Calculated properties

MACE-MPA-0 (machine-learned potential) run on In4GaSb5 (Imm2) finished: frequency of the lowest Γ-point optical mode (negative values denote imaginary frequencies) = 36.47 cm-1
GGA-PBE run on Li2CaSi (#123) finished: frequency of the lowest Γ-point optical mode (negative values denote imaginary frequencies) = 127.4 cm-1
MACE-MPA-0 (machine-learned potential) run on Hf2Zr2CN3 (#164) finished: frequency of the lowest Γ-point optical mode (negative values denote imaginary frequencies) = 92.31 cm-1
PET-OMat-S (machine-learned potential) run on NaLiGaH2 (I4mm) finished: frequency of the lowest Γ-point optical mode (negative values denote imaginary frequencies) = 109.2 cm-1
PET-OMat-S (machine-learned potential) run on Ga2Al3As3Sb2 (R3m) finished: frequency of the lowest Γ-point optical mode (negative values denote imaginary frequencies) = 38.27 cm-1
MACE-MPA-0 (machine-learned potential) run on IrPt4 (#87) finished: frequency of the lowest Γ-point optical mode (negative values denote imaginary frequencies) = 86.45 cm-1
GGA-PBEsol run on Al2AsSb (Cm) finished: frequency of the lowest Γ-point optical mode (negative values denote imaginary frequencies) = 48.71 cm-1
GGA-PBE run on ordered Hf0.5Zr0.5N (#123) finished: frequency of the lowest Γ-point optical mode (negative values denote imaginary frequencies) = 171.8 cm-1